Fe1 Li1 O4 Ti1 (space group Imma) / r2SCAN+U / magnetic moment: 0.00 μB per atom [observed: Fe1 Li1 O4 Ti1 (spinel, Fd-3m): saturation moment per atom = 0.02 μB (quenched from 1000 °C)]